Computed values

ordered Ba0.25Sr0.75O (space group Pm-3m, No. 221), at a pressure of 4 GPa
functional: MS-B86bl
theoretical energy gap: 2.79 eV

NaGeP (space group R3m, No. 160)
functional: TASK
average electron effective mass: 0.30 m0